According to RPBE on rescaled r2SCAN geometries, the H-O interstitial pair in Ru (space group P6₃/mmc) (96 atoms in the defect-free supercell) (remark: not checked against measurements) has a binding energy (of the most stable configuration found, positive if they attract) of -0.002 eV.
At the rev-vdW-DF2 on r2SCAN+rVV10 geometries level, one Sr atom on free-standing monolayer 1T-HfS2 with one S vacancy in the upper face (remark: the same calculation in r2SCAN+rVV10 missed its lab check) shows a binding energy (at its deepest site, against the free atom, positive if bound) of 3.12 eV and an energy relative to an adatom on the pristine sheet (at its deepest site) of 0.27 eV.
According to RPBE on rescaled r2SCAN geometries, a pair of substitutional Cu and P atoms on the Mo sublattice of Mo (space group Im3̄m) (supercell of 108 sites, pair distance 3.29 Å, ideal sites 3.15 Å apart, 4 shared host neighbours) (remark: the same calculation in r2SCAN missed its lab check on indium's pairs in Cu and Ag) has a binding energy (positive if they attract) of 0.133 eV.
According to PBEsol on rescaled r2SCAN geometries, a pair of substitutional Al and Mo atoms on the Cu sublattice of Cu (space group Fm3̄m) (supercell of 108 sites, pair distance 2.64 Å, ideal sites 2.53 Å apart, 4 shared host neighbours) (remark: the same calculation in r2SCAN missed its lab check on indium's pairs in Cu and Ag) has a binding energy (positive if they attract) of 0.066 eV.
At the RPBE on rescaled r2SCAN geometries level, the defect pair of copper and off-center oxygen, each replacing one iridium atom, in Ir (space group Fm3̄m) (108 atoms in the defect-free supercell) (remark: the same calculation in r2SCAN missed its lab check on indium's pairs in Cu and Ag; may include binding to the vacancy beside O) shows a binding energy (of the most stable configuration found, positive if they attract) of 0.200 eV.
According to r2SCAN+rVV10, one P atom on freestanding h-BN monolayer with a V_B defect having its 3 rim sites occupied by substitutional O (remark: barely checked against measurements) has a binding energy (at its deepest site, against the free atom, positive if bound) of 0.15 eV and an energy relative to an adatom on the pristine sheet (at its deepest site) of -0.02 eV.
According to RPBE on r2SCAN+rVV10 geometries, Ga adatom on free-standing single-layer 1H-MoS₂ containing three empty S columns about one ring (remark: the same calculation in r2SCAN+rVV10 missed its lab check) has a binding energy (at its deepest site, against the free atom, positive if bound) of 2.63 eV, an energy relative to the free atom (at the transition state for passing through) of -1.44 eV, an energy relative to an adatom on the pristine sheet (at its deepest site) of -1.87 eV and an energy relative to an adatom on the pristine sheet (at the transition state for passing through) of -0.69 eV.
At the r2SCAN+rVV10 level, a single Cr atom on unsupported pristine single-layer graphene at 2% equibiaxial tensile strain (remark: this method missed its lab check) shows a binding energy (at its deepest site, against the free atom, positive if bound) of 0.50 eV, an energy relative to the free atom (at the transition state for passing through) of 7.13 eV, an energy relative to bulk Cr (at its deepest site) of 3.25 eV and an energy relative to bulk Cr (at the transition state for passing through) of 10.88 eV.
At the PBEsol on rescaled r2SCAN geometries level, the C-H complex (off-center substitutional C at the Ni site, interstitial H) in NiSi (space group Pnma) (MnP-type, supercell with 96 lattice sites) (remark: not checked against measurements; may include binding to the vacancy beside C; the interaction reaches far, so further shells and periodic images may matter) shows a binding energy (of the most stable configuration found, positive if they attract) of 0.869 eV.
According to HSE06+rVV10 on r2SCAN+rVV10 geometries, Ga adatom on a free-standing 1H-WS₂ monolayer with two neighbouring V_S2 column vacancies, top and bottom S missing in each (remark: the same calculation in r2SCAN+rVV10 missed its lab check) has a binding energy (at its deepest site, against the free atom, positive if bound) of 2.83 eV, an energy relative to the free atom (at the transition state for passing through) of -0.99 eV, an energy relative to an adatom on the pristine sheet (at its deepest site) of -1.82 eV and an energy relative to an adatom on the pristine sheet (at the transition state for passing through) of 0.01 eV.
At the rev-vdW-DF2 on r2SCAN+rVV10 geometries level, one Cd atom on suspended single-layer 1T-SnS₂ with a closest-spaced pair of V_S, one per face (remark: the same calculation in r2SCAN+rVV10 missed its lab check) shows a binding energy (at its deepest site, against the free atom, positive if bound) of 0.34 eV, an energy relative to the free atom (at the transition state for passing through) of 0.45 eV, an energy relative to an adatom on the pristine sheet (at its deepest site) of -0.29 eV and an energy relative to an adatom on the pristine sheet (at the transition state for passing through) of 0.50 eV.
According to r2SCAN+rVV10, an isolated C atom on unsupported monolayer WSe₂ (1H phase) with one upper-surface Se vacancy (remark: barely checked against measurements) has a binding energy (at its deepest site, against the free atom, positive if bound) of 7.48 eV.
According to r2SCAN, a pair of substitutional copper (replacing rhodium) and interstitial nitrogen atoms in Rh (space group Fm3̄m) (cell with 108 lattice sites, defect–defect distance 4.26 Å, 1 bridging host atom, N 6-fold coordinated to Rh) (remark: not checked against measurements) has a binding energy (positive if they attract) of 0.046 eV.
According to RPBE-D3(0) on r2SCAN+rVV10 geometries, an isolated Cl atom on unsupported monolayer MoS₂ (1H phase) with one upper-surface S vacancy (remark: barely checked against measurements) has a binding energy (at its deepest site, against the free atom, positive if bound) of 2.83 eV, an energy relative to ½ Cl2 (at its deepest site) of -1.53 eV and an energy relative to an adatom on the pristine sheet (at its deepest site) of -1.98 eV.
According to r2SCAN+rVV10, one Sc atom on free-standing graphene with a divacancy rebuilt as three pentagons and three heptagons (remark: this method missed its lab check) has a binding energy (at its deepest site, against the free atom, positive if bound) of 3.86 eV, an energy relative to the free atom (at the transition state for passing through) of 1.23 eV, an energy relative to bulk Sc (at its deepest site) of 0.34 eV, an energy relative to bulk Sc (at the transition state for passing through) of 5.43 eV, an energy relative to an adatom on the pristine sheet (at its deepest site) of -2.30 eV and an energy relative to an adatom on the pristine sheet (at the transition state for passing through) of 2.79 eV.
According to rev-vdW-DF2 on r2SCAN+rVV10 geometries, isolated Mg atom on a suspended pristine InSe monolayer (remark: the same calculation in r2SCAN+rVV10 missed its lab check; may not be converged; a lower state that displaces an atom of the sheet isn't counted) has a binding energy (at its deepest site, against the free atom, positive if bound) of 0.27 eV.
According to PBEsol on rescaled r2SCAN geometries, a pair of substitutional tantalum (replacing aluminum) and interstitial oxygen atoms in Al (space group Fm3̄m) (108 atoms in the defect-free supercell) (remark: not checked against measurements; the interaction reaches far, so further shells and periodic images may matter) has a binding energy (of the most stable configuration found, positive if they attract) of 0.088 eV.
At the r2SCAN level, the pair of substitutional Si on the Al site and off-centre substitutional O on the Ni site in NiAl (space group Pm3̄m) (isostructural with CsCl, 108 sites per supercell, pair at 3.29 Å with a nominal site separation of 2.48 Å, coordination shells sharing no host atoms, 4 aluminum and 1 nickel atoms around the oxygen) (remark: not checked against measurements; may include binding to the vacancy beside O) shows a binding energy (positive if they attract) of 0.005 eV.
According to HSE06+rVV10 on r2SCAN+rVV10 geometries, single Y atom on freestanding InSe monolayer with one Se vacancy in the top Se layer (remark: the same calculation in r2SCAN+rVV10 missed its lab check; a lower state that displaces an atom of the sheet isn't counted) has a binding energy (at its deepest site, against the free atom, positive if bound) of 4.15 eV and an energy relative to an adatom on the pristine sheet (at its deepest site) of -0.67 eV.
At the HSE06+rVV10 on r2SCAN+rVV10 geometries level, one V atom on free-standing graphene with a six-atom hole (one ring) whose 6 rim atoms each carry one F (remark: the same calculation in r2SCAN+rVV10 missed its lab check; a lower state that displaces an atom of the sheet isn't counted) shows a binding energy (at its deepest site, against the free atom, positive if bound) of 1.50 eV and an energy relative to an adatom on the pristine sheet (at its deepest site) of -0.74 eV.
According to rev-vdW-DF2 on r2SCAN+rVV10 geometries, single Sr atom on freestanding GaS monolayer with one S vacancy in the top S layer (remark: the same calculation in r2SCAN+rVV10 missed its lab check) has a binding energy (at its deepest site, against the free atom, positive if bound) of 2.51 eV, an energy relative to the free atom (at the transition state for passing through) of -0.70 eV, an energy relative to an adatom on the pristine sheet (at its deepest site) of -1.13 eV and an energy relative to an adatom on the pristine sheet (at the transition state for passing through) of 0.68 eV.
At the RPBE on r2SCAN+rVV10 geometries level, a single In adatom on free-standing pristine monolayer 1H-WSe₂ under 4% biaxial tensile strain (remark: the same calculation in r2SCAN+rVV10 missed its lab check) shows a binding energy (at its deepest site, against the free atom, positive if bound) of 0.64 eV and an energy relative to the free atom (at the transition state for passing through) of 3.45 eV.
At the RPBE on r2SCAN+rVV10 geometries level, a single Ta adatom on suspended single-layer 1H-MoS₂ containing one S vacancy in its upper face, at 6% biaxial tension (remark: the same calculation in r2SCAN+rVV10 missed its lab check) shows a binding energy (at its deepest site, against the free atom, positive if bound) of 6.50 eV, an energy relative to the free atom (at the transition state for passing through) of -5.15 eV, an energy relative to an adatom on the pristine sheet (at its deepest site) of -1.31 eV and an energy relative to an adatom on the pristine sheet (at the transition state for passing through) of 0.04 eV.
According to rev-vdW-DF2 on r2SCAN+rVV10 geometries, a single Pd adatom on suspended single-layer 1H-MoS₂ containing one S vacancy in its upper face, at 6% biaxial tension (remark: the same calculation in r2SCAN+rVV10 missed its lab check) has a binding energy (at its deepest site, against the free atom, positive if bound) of 4.81 eV, an energy relative to the free atom (at the transition state for passing through) of -2.41 eV, an energy relative to an adatom on the pristine sheet (at its deepest site) of -2.13 eV and an energy relative to an adatom on the pristine sheet (at the transition state for passing through) of 0.26 eV.